Calculated properties

When the reaction cyclo[CH2CH2CH2CHCH]* → cyclo[CH2CH2CHCHCH]* + H* on Al-terminated RuAl(100) is calculated with r2SCAN+rVV10//rev-vdW-DF2 (remark: the same calculation in rev-vdW-DF2 missed its lab check), the activation barrier from the adsorbed reactant is 0.97 eV and the energy of the transition state relative to the gas-phase reactant is 0.08 eV. We ran r2SCAN+rVV10 on one adsorbed Ta atom on an Al(111) substrate (remark: this method missed its lab check on metal adatoms) and found that its adsorption energy from the free atom (negative if bound) is -4.298 eV. We ran r2SCAN+rVV10 on the reaction Si-O + NH3 → Si-NH2 + H-O of one molecule with one Si-O bond in carbon-bridged OSG (SiCOH) with bridging CH₂:O = 1:3 (model Si₃₂C₁₆O₄₈H₃₂) (mean value for 3 representative bonds) (remark: this method missed its lab check on reaction energies; the glass is a bond-switching model) and found that its reaction energy (from the free gas and the empty glass, negative if favourable) is 1.24 eV. When the gas-phase dissociative ionization e⁻ + SiH2(vinyl) → SiH(vinyl)⁺ + H + 2 e⁻ is calculated with PBE0-D3(BJ)//ωB97X-D3(BJ) (remark: not checked against measurements), the thermochemical threshold energy at 0 K is 10.98 eV. When the gas-phase ion-pair dissociation e⁻ + IrO₂ → IrO⁺ + O⁻ + e⁻ is calculated with CCSD(T)//ωB97X-D3(BJ) (remark: not checked against measurements; some of this molecule's thresholds have a large triples correction; includes a large, rough spin-orbit shift), the thermochemical threshold energy at 0 K is 13.60 eV. We ran ωB97M-V/SMD//B3LYP-D4 on the first transition state in the aqueous cleavage of the Si-O bond of Si(CH3)3-OSiH3 (a cluster model of a low-k organosilicate) by acetic acid (3 further explicit waters, etchant at 1 mol/L, associative path; at this point: Si-O forms) and found that its Si-O Wiberg bond order (bond to the leaving group) is 0.47, its intrinsic atomic orbital charge on the central Si is 1.49 e, its intrinsic atomic orbital charge on the leaving O is -0.99 e and its Si-O Wiberg bond order (forming bond) is 0.26. We ran detailed balance with unit sticking on RPBE//rev-vdW-DF2 on CH₃NCH₂ adsorbed on the Si-terminated C54 TiSi₂(111) surface (remark: the same calculation in rev-vdW-DF2 missed its lab check on binding energies) and found that its log10 of the desorption rate constant in s⁻¹ (200 °C) is 10.8, its log10 of the desorption rate constant in s⁻¹ (300 °C) is 12.0 and its log10 of the desorption rate constant in s⁻¹ (400 °C) is 12.9. When AlCl₃ adsorbed on an α-cristobalite SiO₂(101) slab carrying 4.9 Cl per nm² (adsorbed without dissociation, 0.61/nm²) is calculated with RPBE-D3//r2SCAN+rVV10 (remark: not checked against measurements; counts from the monomer, though the vapour can be largely dimers), the adsorption energy (negative if bound) is -0.44 eV. We ran LAK on r2SCAN geometries on an O atom (bonded to 1 Ga and 2 Zn; 2.78 Å from the defect) at an O vacancy holding two H (charge +2; as one H on metal and a hydroxyl; the missing O was bonded to 2 In, 1 Ga and 1 Zn; nearest metals Ga at 1.7 Å, Zn at 2.0 Å, In at 2.6 Å, In at 2.9 Å and Ga at 3.1 Å) in low-density a-InGaZnO₄ (ρ = 5.53 g/cm³) (remark: such values missed their lab check; a learned potential made the glass; the sign means little, as η is near 1) and found that its quadrupole coupling C_Q of ¹⁷O is -4.92 MHz. When the surface reaction SiN(CH₃)₂* + H* → HN(CH₃)₂* + Si* on the Si-terminated Mo₃Si(110) surface is calculated with harmonic transition-state theory on optB88-vdW//rev-vdW-DF2 (remark: the same calculation in rev-vdW-DF2 missed its lab check on barriers), the log10 of the forward rate constant in s⁻¹ (200 °C, per site at unit coverages) is 2.2, the log10 of the forward rate constant in s⁻¹ (300 °C, per site at unit coverages) is 4.2, the log10 of the forward rate constant in s⁻¹ (400 °C, per site at unit coverages) is 5.7 and the log10 of the backward rate constant in s⁻¹ (300 °C, per site at unit coverages) is 1.7. When a neutral ruthenium-site vacancy in RuSi (Pm3̄m) (referenced to elemental Ru) is calculated with RPBE on rescaled r2SCAN geometries (remark: not checked against measurements), the formation energy is 1.89 eV. We ran r2SCAN on an H atom (neighbours Ga at 1.53 Å (which has 3 O); nearest O at 2.71 and 2.72 Å) at an O vacancy holding one H (charge 0; as H on metal; the missing O was bonded to 3 Ga; nearest metals Ga at 1.8 Å, Ga at 2.0 Å, Ga at 2.1 Å, Ga at 3.2 Å and Ga at 3.4 Å) in amorphous Ga2O3 (remark: not checked against measurements; a learned potential made the glass; this form is never the stable one in HSE06) and found that its isotropic ¹H hyperfine coupling is 70.4 MHz, its principal ¹H hyperfine value (smallest in size) is 64.9 MHz, its principal ¹H hyperfine value (middle in size) is 66.0 MHz and its principal ¹H hyperfine value (largest in size) is 80.2 MHz. We ran scalar-relativistic r2SCAN on the gallium–lutetium neutral-atom pair in isolation (ΔE = E_pair − ΣE_atom, lowest electronic state identified) (remark: not checked against measurements) and found that its interaction energy (0.8 Å apart) is 437.1 eV, its interaction energy (0.9 Å apart) is 263.9 eV, its interaction energy (1 Å apart) is 164.4 eV, its interaction energy (1.1 Å apart) is 104.3 eV, its interaction energy (1.2 Å apart) is 66.90 eV and its interaction energy (1.3 Å apart) is 43.37 eV. When wurtzite-structure GaN with 50% of its cation sites occupied by Sc (fully relaxed, single Ga₂₄Sc₂₄N₄₈ SQS) is calculated with PBEsol, the lattice constant a is 3.380 Å and the lattice constant c is 5.091 Å. We ran harmonic transition-state theory on RPBE//rev-vdW-DF2 on the reaction AlCpI2* → AlCpI* + I* on Al/Ir-terminated IrAl(110) (remark: no saddle was found on the path) and found that its log10 of the forward rate constant in s⁻¹ (200 °C) is 8.3, its log10 of the forward rate constant in s⁻¹ (300 °C) is 9.3, its log10 of the forward rate constant in s⁻¹ (400 °C) is 10.0, its log10 of the backward rate constant in s⁻¹ (300 °C, per site at unit coverages) is 4.8 and its log10 of the reaction probability per collision from the gas (300 °C) is 0.0. When rutile TiO2 ((101) film at +3% biaxial strain, space group P1, the ideal rutile cell's axes, single domain at 0 K and fixed strain) is calculated with LDA (remark: the same calculation in r2SCAN+rVV10 missed its lab check; seems to include a switch that may be irreversible; r2SCAN+rVV10 missed a lab check of how strain shifts anatase's soft mode; undoped rutile TiO2 comes out much too soft), the polarization induced by 1 MV/cm (normal to the film, in the softer sense) is 30.65 μC/cm² and the energy density stored at 1 MV/cm (normal to the film, in the softer sense) is 10.42 J/cm³. When a free-standing (101) film of 10 cation layers cut from polar orthorhombic (Pca21) HfO2 (polar axis c, bare) is calculated with LDA on r2SCAN+rVV10 geometries (remark: not checked against measurements; it may have no barrier to the lower form; only metastable), the vacuum level at the polarization's positive face minus that at its negative face is -3.23 eV. When the gas-phase reaction Pd(CO)2 → Pd(CO) + CO is calculated with a collision-limit estimate on r2SCAN-D4//PBE0-D3(BJ) (remark: not checked against measurements), the log10 of an upper bound on the high-pressure rate constant in s⁻¹ (200 °C) is -1.2, the log10 of an upper bound on the high-pressure rate constant in s⁻¹ (300 °C) is 2.0 and the log10 of an upper bound on the high-pressure rate constant in s⁻¹ (400 °C) is 4.1. When palladium impurity at the (101̄2)[12̄10] symmetric tilt boundary in hexagonal close-packed ruthenium (1 solute atom per 0.69 nm²) is calculated with r2SCAN (remark: this method missed its lab check), the segregation energy from a substitutional site in bulk Ru (negative if bound) (most stable site) is -0.33 eV. We ran r2SCAN on interstitial H (charge 0; as H on metal; nearest metals Zn at 1.8 Å, Zn at 1.8 Å, Ga at 2.4 Å, Ga at 2.7 Å and Zn at 3.0 Å) in amorphous multicomponent oxide with In, Ga and Zn cations in a mole ratio of 1:3:6 (remark: not checked against measurements; a learned potential made the glass; the structure isn't a minimum in HSE06; this form is never the stable one in HSE06) and found that its standard deviation of the whole ESR pattern from In, Ga and H hyperfine splittings is 15.0 mT, its standard deviation of the whole ESR pattern from In, Ga and H hyperfine splittings (without the nucleus that adds most) is 1.6 mT and its participation ratio of the spin (as a share of a cell of about 150 atoms) is 0.049. When a 2-atom Mo cluster on TiN(111), with a full layer of O in the places of the next N, and H on one O in three (unreacted on the surface) is calculated with r2SCAN+rVV10 (remark: this method missed its lab check; an idealized termination), the energy of the heaped or upright form less the flat-lying form is 0.50 eV. When the gas-phase dissociative electron attachment e⁻ + RuH2(PF3)3 → RuH2(PF3)2 + PF3⁻ is calculated with PBE0-D3(BJ)//ωB97X-D3(BJ) (remark: not checked against measurements), the thermochemical threshold energy at 0 K is 2.10 eV. We ran r2SCAN with semicore states on an O atom (bonded to 3 In and 1 Ga at 2.00 to 2.46 Å) in amorphous multicomponent oxide with In, Ga and Zn cations in a mole ratio of 2:2:1 (defect-free quenched configuration #2) (remark: such values missed their lab check; a learned potential made the glass) and found that its quadrupole coupling C_Q of ¹⁷O is 3.00 MHz. We ran LAK on r2SCAN geometries on an O atom (bonded to 2 In and 2 Zn; 3.01 Å from the defect) at interstitial H (charge +1; as a hydroxyl; nearest metals Zn at 2.2 Å, Ga at 2.4 Å, In at 2.5 Å, In at 2.8 Å and In at 2.9 Å) in amorphous In-Ga-Zn oxide (In:Ga:Zn = 5:1:3) (remark: such values missed their lab check; a learned potential made the glass) and found that its quadrupole coupling C_Q of ¹⁷O is 2.15 MHz.